First-principles data

amorphous SiO2 with a methylated surface, used as a model of SiOCH, having 2.8 Si-CH3 and 1.4 OH per square nanometer, RuO4 adsorbed on a full inhibitor layer of pivalic acid (bound by tBuCOOH + OH* → C5H9O2* + H2O; 0.7 per nm²), 1.45 nm² surface unit cell; optB88-vdW//r²SCAN+rVV10 (remark: not checked against measurements; one patch of a glass that a learned potential made; the slab may have a lower form); molecular adsorption energy (negative if bound): -0.71 eV